DFT results

isolated Rh adatom at the A-type step (square microfacet) of Os(0001); PBEsol (remark: the same calculation in r2SCAN+rVV10 missed its lab check on barriers); upper-terrace surface diffusion activation energy, hop mechanism 0.603 eV; diffusion barrier for hopping along the lower step edge 1.178 eV; step-down diffusion barrier via the hopping mechanism, relative to the upper-edge site 0.782 eV; EES (hopping), descent saddle relative to terrace saddle -0.042 eV; energy barrier for an adatom at the upper step edge to descend by exchange with a step-edge atom 1.313 eV; ESB for descent by exchange (descent transition state relative to terrace transition state) 0.489 eV
stepped Ir(100) surface with a single Fe adatom at a close-packed step; PBEsol (remark: the same calculation in r2SCAN+rVV10 missed its lab check on barriers); upper-terrace surface diffusion activation energy, hop mechanism 1.031 eV; diffusion barrier for hopping along the lower step edge 0.860 eV; step-down diffusion barrier via the hopping mechanism, relative to the upper-edge site 1.341 eV; EES (hopping), descent saddle relative to terrace saddle 0.382 eV; energy barrier for an adatom at the upper step edge to descend by exchange with a step-edge atom 1.669 eV; ESB for descent by exchange (descent transition state relative to terrace transition state) 0.710 eV
stepped Ta(110) surface with a single Hf adatom at a close-packed step; RPBE (remark: the same calculation in r2SCAN+rVV10 missed its lab check on barriers); upper-terrace surface diffusion activation energy, hop mechanism 0.351 eV; diffusion barrier for hopping along the lower step edge 0.367 eV; step-down diffusion barrier via the hopping mechanism, relative to the upper-edge site 1.507 eV; EES (hopping), descent saddle relative to terrace saddle 1.153 eV; energy barrier for an adatom at the upper step edge to descend by exchange with a step-edge atom 0.530 eV; ESB for descent by exchange (descent transition state relative to terrace transition state) 0.176 eV
individual Mo adatom at the Zr(0001) B-step with triangular microfacets; PBEsol (remark: the same calculation in r2SCAN+rVV10 missed its lab check on barriers; the adatom is metastable, as it's lower once it enters or rearranges the surface; it may sink or react before it hops); upper-terrace surface diffusion activation energy, hop mechanism 0.182 eV; diffusion barrier for hopping along the lower step edge 0.255 eV
a single Cr adatom at an A step (with a square microfacet) of Al(111); RPBE (remark: the same calculation in r2SCAN+rVV10 missed its lab check on barriers); upper-terrace surface diffusion activation energy, hop mechanism 0.013 eV; diffusion barrier for hopping along the lower step edge 0.368 eV; step-down diffusion barrier via the hopping mechanism, relative to the upper-edge site 0.363 eV; EES (hopping), descent saddle relative to terrace saddle 0.237 eV; energy barrier for an adatom at the upper step edge to descend by exchange with a step-edge atom 0.058 eV; ESB for descent by exchange (descent transition state relative to terrace transition state) -0.067 eV
stepped Ni(100) surface with a single Mn adatom at a close-packed step; RPBE (remark: the same calculation in r2SCAN+rVV10 missed its lab check on barriers); upper-terrace surface diffusion activation energy, hop mechanism 0.476 eV; diffusion barrier for hopping along the lower step edge 0.293 eV; step-down diffusion barrier via the hopping mechanism, relative to the upper-edge site 0.804 eV; EES (hopping), descent saddle relative to terrace saddle 0.388 eV; energy barrier for an adatom at the upper step edge to descend by exchange with a step-edge atom 0.811 eV; ESB for descent by exchange (descent transition state relative to terrace transition state) 0.395 eV
isolated Hf adatom at the A-type step (square microfacet) of Ru(0001); PBEsol (remark: the same calculation in r2SCAN+rVV10 missed its lab check on barriers); upper-terrace surface diffusion activation energy, hop mechanism 0.322 eV; diffusion barrier for hopping along the lower step edge 0.633 eV; step-down diffusion barrier via the hopping mechanism, relative to the upper-edge site 0.833 eV; EES (hopping), descent saddle relative to terrace saddle 0.922 eV; energy barrier for an adatom at the upper step edge to descend by exchange with a step-edge atom 0.462 eV; ESB for descent by exchange (descent transition state relative to terrace transition state) 0.552 eV
isolated Co adatom at the A-type step (square microfacet) of Ag(111); r²SCAN+rVV10 (remark: this method missed its lab check on barriers); upper-terrace surface diffusion activation energy, hop mechanism 0.063 eV; diffusion barrier for hopping along the lower step edge 0.391 eV; step-down diffusion barrier via the hopping mechanism, relative to the upper-edge site 0.544 eV; EES (hopping), descent saddle relative to terrace saddle 0.488 eV; energy barrier for an adatom at the upper step edge to descend by exchange with a step-edge atom 0.223 eV; ESB for descent by exchange (descent transition state relative to terrace transition state) 0.167 eV
stepped Rh(100) surface with a single Pt adatom at a close-packed step; RPBE (remark: the same calculation in r2SCAN+rVV10 missed its lab check on barriers); upper-terrace surface diffusion activation energy, hop mechanism 0.920 eV; diffusion barrier for hopping along the lower step edge 0.591 eV; step-down diffusion barrier via the hopping mechanism, relative to the upper-edge site 1.042 eV; EES (hopping), descent saddle relative to terrace saddle 0.140 eV; energy barrier for an adatom at the upper step edge to descend by exchange with a step-edge atom 1.137 eV; ESB for descent by exchange (descent transition state relative to terrace transition state) 0.235 eV
stepped Cu(100) surface with a single Mg adatom at a close-packed step; r²SCAN+rVV10 (remark: this method missed its lab check on barriers); upper-terrace surface diffusion activation energy, hop mechanism 0.302 eV; diffusion barrier for hopping along the lower step edge 0.205 eV; step-down diffusion barrier via the hopping mechanism, relative to the upper-edge site 0.546 eV; EES (hopping), descent saddle relative to terrace saddle 0.389 eV; energy barrier for an adatom at the upper step edge to descend by exchange with a step-edge atom 0.637 eV; ESB for descent by exchange (descent transition state relative to terrace transition state) 0.481 eV
individual Nb adatom at the Au(111) B-step with triangular microfacets; r²SCAN+rVV10 (remark: this method missed its lab check on barriers); upper-terrace surface diffusion activation energy, hop mechanism 0.157 eV
a single Fe adatom at an A step (with a square microfacet) of Co(0001); r²SCAN+rVV10 (remark: this method missed its lab check on barriers); upper-terrace surface diffusion activation energy, hop mechanism 0.070 eV; diffusion barrier for hopping along the lower step edge 0.145 eV; step-down diffusion barrier via the hopping mechanism, relative to the upper-edge site 1.133 eV; EES (hopping), descent saddle relative to terrace saddle 1.063 eV; energy barrier for an adatom at the upper step edge to descend by exchange with a step-edge atom 0.502 eV; ESB for descent by exchange (descent transition state relative to terrace transition state) 0.432 eV